Simulation summary

With r²SCAN+rVV10, we obtain for CuScS$_2$(11$\bar{2}$0)/MgO(100) an ideal work of separation of 0.557 J/m2, a shortest nearest-neighbour distance across the interface of 2.07 Å and an interface dipole potential of 1.07 eV.
With r²SCAN+rVV10, we obtain for R-3m AgScO2(0001) on P-4m2 InGaP2(112) [zincblende (110)] an ideal work of separation of 1.49 J/m2, a shortest nearest-neighbour distance across the interface of 2.17 Å and an interface dipole potential of -1.46 eV.
Calculations on NiGe(011)/Cu$_3$Al(100) with r²SCAN+rVV10 yield an ideal work of separation of 2.36 J/m2, a shortest nearest-neighbour distance across the interface of 2.29 Å and a work function difference (NiGe minus Cu$_3$Al) of -0.0841 eV.
Calculations on LaOBr(001)/KYS$_2$(10$\bar{1}$4) with r²SCAN+rVV10 yield an ideal work of separation of 0.444 J/m2, a shortest nearest-neighbour distance across the interface of 3.00 Å and an interface dipole potential of 0.317 eV.
With r²SCAN+rVV10, we obtain for YbPd(110)/AlF$_3$(10$\bar{1}$4) (remark: this method failed a lab check: work of separation) an ideal work of separation of 1.46 J/m2.
Calculations on the Ti-terminated Ti$_3$SiC$_2$(0001)/K(110) interface with r²SCAN+rVV10 yield an ideal work of separation of 1.10 J/m2, a min(W$_{sep}$, 2γ_metal) of 0.265 J/m2, a contact angle of 0 ° and an interlayer distance at the interface of 3.35 Å.
With r²SCAN+rVV10, we obtain for NbAs(101)/LaYO$_3$(001) (remark: this method failed a lab check: work of separation) an ideal work of separation of 2.19 J/m2.
With r²SCAN+rVV10, we obtain for Sn(100)/CrO$_2$(110) an ideal work of separation of 1.96 J/m2, a shortest nearest-neighbour distance across the interface of 2.13 Å and a work function difference (Sn minus CrO$_2$) of -2.05 eV.
Calculations on F-43m YNiSb(100) on I41/amd ThCl4(001) with r²SCAN+rVV10 yield an ideal work of separation of 0.858 J/m2, a shortest nearest-neighbour distance across the interface of 2.21 Å and an interface dipole potential of -0.246 eV.
With r²SCAN+rVV10, we obtain for NbIr(101)/InGaO$_3$(0001) (remark: this method failed a lab check: work of separation) an ideal work of separation of 2.99 J/m2.
With r²SCAN+rVV10, we obtain for P21/m Ir4Si5(001) on C2/m NbSb2(001) an ideal work of separation of 2.86 J/m2, a shortest nearest-neighbour distance across the interface of 2.42 Å and a work function difference (Ir$_4$Si$_5$ minus NbSb$_2$) of 0.585 eV.
Calculations on Li(111)/Ni$_3$Ge(111) with r²SCAN+rVV10 yield an ideal work of separation of 2.13 J/m2, a shortest nearest-neighbour distance across the interface of 2.40 Å and a work function difference (Li minus Ni$_3$Ge) of -2.13 eV.
With r²SCAN+rVV10, we obtain for Ti$_3$SiC$_2$(10$\bar{1}$2)/cubic TaN(100) an ideal work of separation of 3.18 J/m2, a shortest nearest-neighbour distance across the interface of 1.95 Å and a work function difference (Ti$_3$SiC$_2$ minus TaN) of 1.52 eV.
Calculations on Pna21 ZnSiN2(010) on P2/c GdTaO4(001) with r²SCAN+rVV10 yield an ideal work of separation of 2.71 J/m2, a shortest nearest-neighbour distance across the interface of 1.65 Å and an interface dipole potential of -0.0631 eV.
With r²SCAN+rVV10, we obtain for Ibam V6Si5(110) on P63/mmc Ru(0001) an ideal work of separation of 5.18 J/m2, a shortest nearest-neighbour distance across the interface of 2.24 Å and a work function difference (V$_6$Si$_5$ minus Ru) of -0.279 eV.
With r²SCAN+rVV10, we obtain for PtO$_2$(110)/hexagonal MoS$_2$(0001) an ideal work of separation of 0.496 J/m2, a shortest nearest-neighbour distance across the interface of 2.59 Å and an interface dipole potential of 1.62 eV.
With r²SCAN+rVV10, we obtain for SnWO$_4$(010)/MoSe$_2$(0001) an ideal work of separation of 0.205 J/m2, a shortest nearest-neighbour distance across the interface of 3.51 Å and an interface dipole potential of -0.0323 eV.
Calculations on Co$_2$FeSi(110)/body-centered cubic W(110) with r²SCAN+rVV10 yield an ideal work of separation of 5.28 J/m2, a shortest nearest-neighbour distance across the interface of 2.57 Å and a work function difference (Co$_2$FeSi minus W) of 0.0115 eV.
With r²SCAN+rVV10, we obtain for Ta$_2$CS$_2$ in bilayer form (remark: this method failed a lab check: work of separation) a W$_{sep}$ of 0.389 J/m2.
Calculations on PtAs$_2$(110)/WSe$_2$(0001), lattice match 2 with r²SCAN+rVV10 yield an ideal work of separation of 0.324 J/m2, a shortest nearest-neighbour distance across the interface of 3.07 Å and an interface dipole potential of 0.116 eV.
Calculations on Sn(110)/Zr$_2$Ni(211), lattice match 3 with r²SCAN+rVV10 yield an ideal work of separation of 3.15 J/m2, a shortest nearest-neighbour distance across the interface of 2.54 Å and a work function difference (Sn minus Zr$_2$Ni) of 0.443 eV.
With r²SCAN+rVV10, we obtain for the BaO-terminated BaSnO$_3$(001)/Pt(111) interface (remark: this method failed a lab check: a work of adhesion's change between two substrates) an ideal work of separation of 0.870 J/m2, a min(W$_{sep}$, 2γ_metal) of 0.872 J/m2 and a contact angle of 126 °.
Calculations on KLuS$_2$(10$\bar{1}$4)/InP(110) with r²SCAN+rVV10 yield an ideal work of separation of 0.580 J/m2, a shortest nearest-neighbour distance across the interface of 2.64 Å and an interface dipole potential of -1.13 eV.
Calculations on hexagonal GaN(10$\bar{1}$0)/AlN(10$\bar{1}$0) with r²SCAN+rVV10 yield an ideal work of separation of 4.93 J/m2, a shortest nearest-neighbour distance across the interface of 1.87 Å and an interface dipole potential of 0.473 eV.